Simulation summary

r2SCAN predicts that CrKAsO4 [Pna2_1, orthorhombic] has a net magnetic moment μ of 0.00 μB/atom.

MACE-MPA-0 (machine-learned potential) gives PtCo2Fe2 [R3m, rhombohedral] a VRH shear modulus G of 68.25 GPa, an isotropic Young's modulus in the Voigt–Reuss–Hill (VRH) scheme of 182.2 GPa, a single-crystal elastic constant C11 of 335.6 GPa, a single-crystal elastic constant C12 of 145.5 GPa, a single-crystal elastic constant C13 of 104.5 GPa and a single-crystal elastic constant C33 of 288.8 GPa.

PBE gives half-Heusler NiHoSb a D(E) averaged from about 0.2 eV below to about 0.2 eV above E_F of 5.766 states/eV per atom, a Fermi velocity averaged over the Fermi surface of 0.275 10⁵ m/s, a spin polarization near the Fermi level of -97.28 % and a maximum site-projected spin moment of 3.707 μB.

r2SCAN predicts that SnZn8SiGe2 [I4/mmm, tetragonal] has a formation energy from the elements of 0.11 eV/atom.

CHGNet 0.3.0 (machine-learned potential) predicts that ScGaIn2N4 [I-4, tetragonal] ((100) in-plane biaxial strain of +0.8%) has a volume of 14.7 Å3/atom.

r2SCAN predicts that In2ScN3 [Cmc2_1, orthorhombic] (uniaxial strain ∥ [001]: -0.5%) has a strain energy of 0.167 meV atom⁻¹ and a uniaxial stress (tension positive) of -0.590 GPa.

PBEsol predicts that A15 AuTa3 [Pm-3n, cubic] has a D(E) averaged from about 0.2 eV below to about 0.2 eV above E_F of 1.392 states/eV per atom.

PBEsol predicts that Zn4CdS4Se [R3m, rhombohedral] (biaxially strained by +1.5% in the (0001) plane, cell otherwise fixed) has a conduction-band effective mass of 0.14 m_e.

SevenNet-l3i5 (machine-learned potential) gives TiSiC2 [P63mc] (remark: without LO-TO splitting) a highest Γ-point phonon frequency of 790 cm⁻¹.

PBEsol gives Bi3TiHfCu [Pmm2, orthorhombic] a volume of 21.9 Å3/atom.

PBE gives Pt7IrSi8 [Pm, monoclinic] ((100) in-plane biaxial strain of -3%) a computed bandgap of 0.00 eV.

LAK predicts that Al2ScYN4 [Pmm2, orthorhombic] ((100) in-plane biaxial strain of -2.25%) has a conduction-band effective mass of 0.39 m_e.

PBE gives TaLiO3 [P4/mbm, tetragonal] a lowest zone-center optical phonon frequency (negative if imaginary) of -208.3 cm⁻¹, an average high-frequency dielectric constant of 5.401, a long-wavelength index of refraction (isotropic average) of 2.324 and a Δn (n_e − n_o) of 0.000. Experimentally, TaLiO3 (R3c) has an electronic permittivity of 4.53 (single crystal, along c, 300 K, infrared reflectivity fit), a refractive index of 2.175 (single crystal, at 589 nm) and a size of the birefringence of 0.006 (single crystal, at 589 nm).

PBE gives HgCd5S6 [P3m1, trigonal] (remark: doubtful: it includes the strain energy of another functional's geometry) a formation energy from the elements of -0.53 eV/atom.

LDA predicts that Li2KBN2 [I4/mmm, tetragonal] ((110) in-plane biaxial strain of +1.5%) has a lowest zone-center optical phonon frequency (negative if imaginary) of 87.73 cm⁻¹ and an average high-frequency dielectric constant of 3.610.

LDA (VWN) predicts that GaLiAu [F-43m, cubic] has a D(E) averaged from about 0.2 eV below to about 0.2 eV above E_F of 0.431 states/eV per atom and a Fermi velocity averaged over the Fermi surface of 8.671 10⁵ m/s.

PBE gives LiNa4F5 [I4/mmm, tetragonal] a conduction-band effective mass of 0.63 m_e.

LDA+U gives TaFeO4 [Cmm2, orthorhombic] (remark: not the ground state; doubtful: it includes the strain energy of another functional's geometry) a relative energy E_rel (reference: P21/c structure) of -13.55 meV atom⁻¹.

BLYP gives ZrSi3C2Ge2 [R3m] (at 8 GPa) a D(E) averaged from about 0.2 eV below to about 0.2 eV above E_F of 0.354 states/eV per atom.

CHGNet 0.3.0 (machine-learned potential) gives hexagonal Rb3Sb [P63/mmc] (+2.4% biaxial strain in the (0001) plane) a strain energy of 4.314 meV atom⁻¹ and an average in-plane normal stress (+ tensile, − compressive) of 0.490 GPa.

MACE-MPA-0 (machine-learned potential) gives GeSi7 [Pm, monoclinic] a formation energy from the elements of 0.00 eV/atom.

PET-MAD-S 1.6 (machine-learned potential) predicts that Pb4CuSe4S4 [R3m, rhombohedral] has a formation energy from the elements of -0.21 eV/atom.

PBE+D3(BJ) gives WSeS [P-6m2, hexagonal] (uniaxial ε_[11-20] = -2.25%, ε_⊥ = 0) a harmonic mean of the directional hole effective masses of 0.854 m_e, a strain energy of 7.289 meV atom⁻¹ and a uniaxial stress (tension positive) of -5.620 GPa.

PBE gives NiZrSi2 [Pmn2_1, orthorhombic] ((010) in-plane biaxial strain of -1%) a D(E) averaged from about 0.2 eV below to about 0.2 eV above E_F of 0.294 states/eV per atom, a strain energy of 2.098 meV atom⁻¹ and an average in-plane normal stress (+ tensile, − compressive) of -2.411 GPa.

SevenNet-0 (machine-learned potential) predicts that TlTcO4 [I41/a] has a single-crystal elastic constant C44 of 5.95 GPa, a Poisson's ratio ν_H in the Hill approximation of 0.405, a longitudinal wave speed c_L in a polycrystal of 2.243 km/s, a v_t (polycrystal) of 0.897 km/s and a Debye characteristic temperature from elastic data of 112.6 K.

LDA predicts that PbCsIBr2 [P4/mmm, tetragonal] has a formation energy from the elements of -1.43 eV/atom.

revPBE predicts that TaAl [R-3m] has a D(E) averaged from about 0.2 eV below to about 0.2 eV above E_F of 0.633 states/eV per atom and a Fermi velocity averaged over the Fermi surface of 4.686 10⁵ m/s.

PBE predicts that Cr3NbC4 [C2/m, monoclinic] (ferromagnetic (010) sheets with alternating magnetization) has a ρ_calc of 6.601 g/cm^3 and a mean nearest-neighbor separation of 2.010 Å.

PET-OMAD-S (machine-learned potential) gives Ti2TaNbRu4 [P4/mmm] a compression modulus of 229 GPa.

HSE06 predicts that cubic perovskite SnCsBr3 ((001) in-plane biaxial strain of +0.8%) has a computed direct band gap of 1.143 eV.

LDA gives an atomically thin sheet of GeSe (remark: without LO-TO splitting) a highest Γ-point phonon frequency of 237 cm⁻¹.

PBEsol predicts that a sheet of TiSSe (+1.2% uniaxial strain in its plane, at right angles to a shortest lattice vector) has a strain energy of 0.968 meV atom⁻¹ and a uniaxial membrane stress (negative in compression) of 0.829 N/m.